DFT results

Formula & Symmetry & System & Functional & Result \\
\hline
tetragonal Ba$_{3}$SrMg$_{4}$ & P4/mmm & under uniaxial strain of -1.5% in the [001] direction & HSE06 & electronic DOS in a window of about ±0.2 eV centered on the Fermi energy 0.652 states/eV per atom \\
tetragonal VRuCo$_{2}$ & P4/mmm & - & r²SCAN & Debye temperature Θ$_{D}$ from the average sound velocity 573.1 K \\
cubic caesium hexachloroniobate(V) & F$\bar{4}$3m & - & HSE06 & effective mass of electrons 2.40 m0 \\
Ba3Ta2O3S4 & P63 & - & HSE06 & average volume per atom 23.3 Å^3/atom \\